Computed values

InGaZnO4 in a low-density amorphous state at 5.24 g/cm³, O atom (bonded to 1 In, 1 Ga and 1 Zn; 2.56 Å from the defect) at an O vacancy holding one H (charge -1; as H on metal; the missing O was bonded to 1 In, 2 Ga and 1 Zn; nearest metals Zn at 1.6 Å, In at 2.0 Å, Ga at 2.3 Å, In at 3.2 Å and Ga at 3.4 Å) by r2SCAN (remark: such values missed their lab check; a learned potential made the glass; it may ionize in a larger cell; metals trap two of the electrons, and in HSE06 such forms are almost never as stable as charge +1; the sign means little, as η is near 1) → quadrupole coupling C_Q of ¹⁷O -4.99 MHz, field-gradient asymmetry η 0.93